DFT results

r2SCAN+D3(BJ) run on alpha-CdSO4, neutral S antisite on the Cd site, supercell size: 24 atoms finished: net spin magnetisation per cell = 2 μ_B, maximum local spin moment = 0.503 μ_B
r2SCAN+rVV10 run on ScIn3AlN5 (space group R3m), C substitutional on N (site 5 of 5), site fraction 1/15 finished: net spin magnetisation per cell = 1 μ_B, maximum local spin moment = 0.370 μ_B
LAK run on YScInN3 (space group Cmmm), neutral Y monovacancy (site 2 of 2), supercell size: 24 atoms (remark: doubtful) finished: net spin magnetisation per cell = 2.999 μ_B, maximum local spin moment = 0.346 μ_B
PBEsol run on O3-NaRhO2 (space group R-3m), Ru substituting for Rh, under +0.75% of biaxial strain in the (0001) plane, 1 in 7 finished: net spin magnetisation per cell = 0.999 μ_B, maximum local spin moment = 0.632 μ_B
PBE run on Sr4AlTaO8 (space group C2/m), N substitutional on O (next to 1 Ta), x_N = 6.25% finished: net spin magnetisation per cell = 1 μ_B
rVV10 run on periclase (MgO), neutral Mg monovacancy, supercell size: 54 atoms finished: net spin magnetisation per cell = 1.996 μ_B, maximum local spin moment = 0.170 μ_B
mBJ run on KTaO3 (space group Pm-3m), Ti substituting for Ta, 1 in 8 finished: net spin magnetisation per cell = 1 μ_B, maximum local spin moment = 0.131 μ_B
PBEsol run on ordered In0.5Al0.5N (space group R-3m), neutral In monovacancy, supercell size: 28 atoms (remark: doubtful) finished: net spin magnetisation per cell = 1.084 μ_B